Computed values

Sr-Ag compound Sr$_2$Ag, thin (101)-oriented layer, about 10 Å thick, with In for the outermost Sr by HSE06 hybrid DFT → calculated bandgap 0.00 eV
tetragonal Sr$_2$Pd$_4$As$_3$ (strontium palladium arsenide) [I-4m2], (100) facet, 6.4 Å film by PET-OMAD-S (machine-learned potential) → surface energy 1.05 J m⁻²
Cd4Hg3SeTe6 [P1], neutral Te vacancy (site 3 of 6), 28-atom cell by evGW0@r2SCAN → calculated largest E$_g$ near the Fermi energy 1.318 eV, calculated ε(lowest unoccupied) − ε(highest occupied) 1.318 eV
tetragonal AlAs$_2$B [P-4m2], C on the B site (CB), 1 in 8 by HSE06 hybrid DFT (remark: doubtful) → total spin magnetic moment of the cell 0.500 μB, maximum atom-resolved spin moment 0.093 μB